Simulation summary

According to hybrid DFT (HSE06), O-site Cl in α-molybdenum trioxide in Pnma (multiplicity 4, Wyckoff letter c, fractional position 0.23, 0.25, 0.03) (remark: further charges may be stable) has an ε(0/1+) − E_v of 2.39 eV and an E_c − ε(0/1+) of 1.16 eV. According to r2SCAN+rVV10 with HSE06 band edges, In-site Mg in InGaS₃ in Cmc2₁ (remark: further charges may be stable) has an ε(1+/3+) − E_v of 0.05 eV, an E_c − ε(1+/3+) of 2.72 eV, an ε(0/1+) − E_v of 0.52 eV, an E_c − ε(0/1+) of 2.25 eV, an ε(1-/0) − E_v of 0.61 eV and an E_c − ε(1-/0) of 2.16 eV. At the hybrid DFT (HSE06) level, interstitial P in Cs2RbInP2 in Ibam shows an ε(1+/2+) − E_v of 0.10 eV, an E_c − ε(1+/2+) of 1.46 eV, an ε(0/1+) − E_v of 0.48 eV, an E_c − ε(0/1+) of 1.08 eV, an ε(1-/0) − E_v of 1.21 eV and an E_c − ε(1-/0) of 0.34 eV. At the r2SCAN+rVV10 with HSE06 band edges level, a vacant In site in AgInTeS in Cc (remark: further charges may be stable) shows an ε(0/1+) − E_v of 0.37 eV, an E_c − ε(0/1+) of 0.78 eV, an ε(1-/0) − E_v of 0.37 eV, an E_c − ε(1-/0) of 0.78 eV, an ε(2-/1-) − E_v of 0.78 eV and an E_c − ε(2-/1-) of 0.37 eV. According to r2SCAN with HSE06 band edges, vanadium-site Cr in tetragonal scheelite bismuth vanadate has an ε(1-/0) − E_v of 2.02 eV and an E_c − ε(1-/0) of 1.27 eV. According to hybrid DFT (HSE06), a vacant O site in SrSnTeO₆ in P312 (remark: further charges may be stable) has an ε(1+/2+) − E_v of 2.06 eV, an E_c − ε(1+/2+) of 2.54 eV, an ε(0/1+) − E_v of 2.33 eV and an E_c − ε(0/1+) of 2.26 eV. At the DD-RSH-CAM level, O-site N in NaPbB₅O₉ in P2₁/c (Wyckoff position 4e at (0.43, 0.63, 0.73)) shows an ε(1-/0) − E_v of 2.88 eV and an E_c − ε(1-/0) of 4.97 eV. According to r2SCAN with HSE06 band edges, a vacant Cu site in CuHg₂AlS₄ in I-4 has an ε(1-/0) − E_v of 0.05 eV and an E_c − ε(1-/0) of 1.29 eV. According to hybrid DFT (HSE06), Br on Se's site in Ga7Se10 in R32 (site 9d at 0.59 0 0) (remark: further charges may be stable) has an ε(1-/1+) − E_v of 1.92 eV and an E_c − ε(1-/1+) of 0.64 eV. According to hybrid DFT (HSE06), O-site C next to O-site N in monoclinic zirconia (remark: a level of C_O–N_O may be missing) has an ε(3+/5+) − E_v of 2.50 eV, an E_c − ε(3+/5+) of 2.71 eV, an ε(2+/3+) − E_v of 2.98 eV, an E_c − ε(2+/3+) of 2.23 eV, an ε(1+/2+) − E_v of 3.20 eV and an E_c − ε(1+/2+) of 2.01 eV. At the r2SCAN with HSE06 band edges level, interstitial H in CuPt-ordered GaAlAs₂ in R3m shows an ε(1-/1+) − E_v of 0.82 eV and an E_c − ε(1-/1+) of 0.90 eV. According to r2SCAN with HSE06 band edges, a vacant Hf site in Hf₇ZrO₁₆ in P-1 (lattice site 2i, frac. coords [0.33, 0.09, 0.97]) has an ε(3-/0) − E_v of 1.79 eV, an E_c − ε(3-/0) of 3.79 eV, an ε(4-/3-) − E_v of 2.00 eV and an E_c − ε(4-/3-) of 3.59 eV. According to DD-RSH-CAM, O vacancy in delafossite CuScO2 in R-3m has an ε(1+/2+) − E_v of 1.02 eV, an E_c − ε(1+/2+) of 3.59 eV, an ε(0/1+) − E_v of 1.69 eV and an E_c − ε(0/1+) of 2.92 eV. At the r2SCAN+rVV10 with HSE06 band edges level, S-site P in beta-tin monosulfide (remark: By its imaginary polar vibration the perfect crystal would distort at 0 K, and these numbers are for the undistorted form) shows an ε(1-/0) − E_v of 0.00 eV and an E_c − ε(1-/0) of 0.56 eV. According to hybrid DFT (HSE06), Al-site Si in 2H delafossite silver aluminate (remark: further charges may be stable) has an ε(0/1+) − E_v of 2.77 eV and an E_c − ε(0/1+) of 0.07 eV. At the hybrid DFT (HSE06) level, a vacant Mg site in MgZn₃Se₄ in P-43m (remark: further charges may be stable) shows an ε(2+/3+) − E_v of 0.02 eV, an E_c − ε(2+/3+) of 2.62 eV, an ε(0/2+) − E_v of 0.57 eV, an E_c − ε(0/2+) of 2.06 eV, an ε(2-/0) − E_v of 0.98 eV and an E_c − ε(2-/0) of 1.66 eV. According to r2SCAN+rVV10 with HSE06 band edges, O-site F in C₁₂H₁₂Br₂CdN₂O₂ in P-1 has an ε(0/1+) − E_v of 1.88 eV, an E_c − ε(0/1+) of 1.60 eV, an ε(1-/0) − E_v of 2.10 eV and an E_c − ε(1-/0) of 1.38 eV. At the hybrid DFT (HSE06) level, antisite Ta on the Cd sublattice in barium cadmium tantalate in P-3m1 (remark: further charges may be stable) shows an ε(2+/3+) − E_v of 4.58 eV, an E_c − ε(2+/3+) of 0.51 eV, an ε(0/2+) − E_v of 4.65 eV and an E_c − ε(0/2+) of 0.44 eV. According to hybrid DFT (HSE06), La-site Ge next to La-site Zr in A-lanthanum oxide (remark: the host may rearrange around Ge_La–Zr_La(+3)) has an ε(2+/3+) − E_v of 0.40 eV and an E_c − ε(2+/3+) of 4.91 eV. According to DFT (r2SCAN), Al-site B next to interstitial H in w-aluminum nitride has an ε(1-/1+) − E_v of 3.33 eV. At the hybrid DFT (HSE06) level, C on Si's site next to O on C's site in 3C-SiC in F-43m (remark: at or just beyond a band edge in HSE06) shows an ε(0/1+) − E_v of 2.22 eV and an E_c − ε(0/1+) of 0.01 eV. At the r2SCAN with HSE06 band edges level, O vacancy in LaTmO3 in Pnma (site 4c at 0.45 0.25 0.62) (remark: further charges may be stable; 4f levels left out) shows an ε(2-/1-) − E_v of 5.56 eV and an E_c − ε(2-/1-) of 0.89 eV. At the r2SCAN with HSE06 band edges level, O vacancy in Li2Ti6O13 in C2/m (site 4i at 0.16 0 0.9) (remark: further charges may be stable) shows an ε(1+/2+) − E_v of 3.72 eV and an E_c − ε(1+/2+) of 0.91 eV. According to PBE0, Al-site Ca next to Al-site Ga in alpha-alumina in R-3c (remark: some electrons of Ca_Al–Ga_Al(-3) may be the host's own) has an ε(3-/1-) − E_v of 8.17 eV. At the r2SCAN+rVV10 with HSE06 band edges level, a vacant Te site in Cd₅TeSe₄ in P3m1 (Wyckoff position 1a (0, 0, 0.92)) (remark: further charges may be stable) shows an ε(0/2+) − E_v of 0.23 eV and an E_c − ε(0/2+) of 0.63 eV. At the r2SCAN with HSE06 band edges level, Ga-site Mg in indium gallium zinc oxide in Cmcm (remark: further charges may be stable) shows an ε(1-/0) − E_v of 1.27 eV and an E_c − ε(1-/0) of 1.47 eV. According to DD-RSH-CAM, O vacancy in Bi5Nb3O15 in Pnc2 (site 4c at 0.48 0.25 0.36) (remark: further charges may be stable; The perfect crystal gains by a distortion that a defect or a carrier set off in another calculation, so it is probably unstable at 0 K, and these numbers are for the undistorted form) has an ε(1+/2+) − E_v of 3.16 eV, an E_c − ε(1+/2+) of 0.01 eV, an ε(0/1+) − E_v of 3.17 eV and an E_c − ε(0/1+) of 0.00 eV. According to hybrid DFT (HSE06), Ge at a substitutional site next to the vacancy in diamond cubic silicon in Fd-3m (remark: the host may rearrange around Ge_Si–v_Si(-2)) has an ε(2-/1-) − E_v of 1.04 eV and an E_c − ε(2-/1-) of 0.11 eV. According to r2SCAN with HSE06 band edges, a vacant Nd site in RbNdMo₂O₈ in Pbcn (remark: further charges may be stable; 4f levels left out) has an ε(3-/2-) − E_v of 2.54 eV and an E_c − ε(3-/2-) of 2.59 eV. According to hybrid DFT (HSE06), interstitial Ca in CaGeO3 in P-1 (remark: further charges may be stable) has an ε(0/2+) − E_v of 3.95 eV and an E_c − ε(0/2+) of 1.27 eV. According to DD-RSH-CAM, Cu-site Mg in AgCu₂PS₄ in Pmn2₁ (remark: further charges may be stable) has an ε(1-/1+) − E_v of 2.47 eV and an E_c − ε(1-/1+) of 0.39 eV. According to hybrid DFT (HSE06), F on O's site in C8H12Br2O4 in P21/c (site 4e at 0.45 0.14 0.26) has an ε(0/1+) − E_v of 2.45 eV, an E_c − ε(0/1+) of 3.23 eV, an ε(1-/0) − E_v of 3.68 eV and an E_c − ε(1-/0) of 2.00 eV.